Q: What does HSE06 give for the (210) surface of MgO in Fm-3m (ending in MgO over MgO, from the bulk band edges)?
A: The electron affinity is -0.3 eV.
Measurements on MgO (Fm-3m) find an electron affinity of 1.2 eV.

Task: estimate the HSE06 result for the (011) surface of K2MnP2S6 in P21/c (ending in KS2 over K, from the bulk band edges).
Answer: electron affinity 2.2 eV

Q: What does HSE06 give for a (010)-oriented surface of Ag2O3 in #43 (O-terminated, with Ag beneath, from the bulk band edges)?
A: The electron affinity is 5.8 eV.

Task: estimate the HSE06 result for the (111) surface of BeP2 in P41212 (ending in BeP2 over 3 P, from the bulk band edges).
Answer: electron affinity 4.1 eV